DFT results

BaMn₂Bi₂ in P3̄m1, No. 164 / LDA (remark: not the ground state; doubtful: it includes the strain energy of another functional's geometry) / formation energy: 0.32 eV/atom
HfPt2O6 in P-31m / MACE-MPA-0+D3(BJ) (machine-learned potential) / G_Hill: 74.12 GPa / Hill-averaged Young's modulus: 197.9 GPa / C11: 339.1 GPa / C12: 189.5 GPa / C13: 166.0 GPa / C33: 193.4 GPa